DFT results

Within PBEsol, Mn4Co2PbSi in P-4m2 (remark: doubtful) is found to have an atomic volume of 12 Å³ per atom.